DFT results

crystal; case; functional; remark; result
bcc Mo Σ17 (1 -5 5)/(-7 -1 1) asymmetric grain boundary (61.9°) with interstitial O; 60 sites prescreened with a machine-learned potential, this one at rank 51 from the most stable, 0.71 solute atoms per square nanometre; r2SCAN meta-GGA; not checked against measurements; segregation energy vs. lowest-energy bulk site in Mo (E_seg < 0: bound) -0.82 eV
reaction Ir(EtCp)(chd)* → Ir(chd)* + (EtCp)* on Ir(111) precovered with 1.2 (EtCp) per nm²; 1.61 nm² cell, chd: 1,3-cyclohexadiene; harmonic transition-state theory on r2SCAN+rVV10//rev-vdW-DF2; "the same calculation in rev-vdW-DF2 missed its lab check on clean surfaces' barriers; any barrier to entering the layer is left out; DFT didn't follow the whole path; the saddle is mainly another motion than the bond's breaking; may be too fast, as any rise to the separated fragments isn't counted"; log10(reaction probability per collision from the gas) at 300 °C, site blocking by the layer ignored -0.1
the reaction CH3N* → CH3* + N* on Si-terminated tetragonal MoSi2(112); -; harmonic transition-state theory on optB88-vdW//rev-vdW-DF2; the same calculation in rev-vdW-DF2 missed its lab check on barriers; "log10 k_fwd (s⁻¹) at 200 °C -6.1; log10 k_fwd (s⁻¹) at 300 °C -2.5; log10 k_fwd (s⁻¹) at 400 °C 0.0"
the reaction CH3CH2CH2* → CH3CH2CH* + H* on Co/Si-terminated CoSi(100); -; harmonic transition-state theory on rev-vdW-DF2; this method missed its lab check on barriers; "log10 k_fwd (s⁻¹) at 200 °C 8.0; log10 k_fwd (s⁻¹) at 300 °C 8.9; log10 k_fwd (s⁻¹) at 400 °C 9.6; log10 kb (s⁻¹ per site, unit coverages) at 300 °C 11.7"
free-standing Hf0.5Zr0.5O2 slab (parent phase: polar orthorhombic Pca21, orientation: (001), cation layers: 4); c as the polar axis, Hf layers alternating with Zr layers, 26 Å² surface cell with 1 H⁺ bound to the negative side and 1 OH⁻ to the positive side; HSE06 on r2SCAN+rVV10 geometries; "not checked against measurements; sensitive to the arrangement of H; the k-mesh can miss a band edge"; "bulk-referenced electron affinity (positive polarization face) 1.95 eV; depth of the bulk conduction band minimum below the vacuum level of the negative polar face 1.88 eV"
CoCp(CO)2 adsorbed on hydroxylated hexagonal La2O3(0001), with 10.0 OH per nm²; coverage 0.83 per nm², intact; r2SCAN+rVV10; "one of several forms of this termination; the surface is metastable, as it has a lower form; a bond of the surface opens"; "deformation energy of the substrate 4.90 eV; ΔE_def of the adsorbate 2.78 eV; interaction energy of adsorbate and substrate frozen in their adsorbed geometries -9.04 eV; adsorption energy contribution from nonlocal vdW correlation -0.56 eV"
fully strained (unrelaxed in-plane) epitaxial Pd layer on W(110); -; r2SCAN+rVV10; -; "lower principal misfit strain (positive if stretched) (against its own fcc (111)) -6.2 %; higher principal misfit strain (positive if stretched) (against its own fcc (111)) 14.9 %; in-plane misfit strain with respect to bcc (110) of the same atomic volume (positive in tension) 2.4 %"
the gas-phase reaction CF2Cl2 → CFCl2 + F; -; PBE0-D3(BJ); -; "reactant C-F distance to the leaving group 1.327 Å; total Wiberg-Mayer bond index to the leaving ligand 0.92; relaxed bond force constant k_relaxed for the bond that dissociates 556 N/m; Σq_Bader over the atoms of the leaving ligand, reactant state -0.64 e; non-ZPE-corrected dissociation energy to fragments in their unrelaxed geometries 484 kJ mol⁻¹"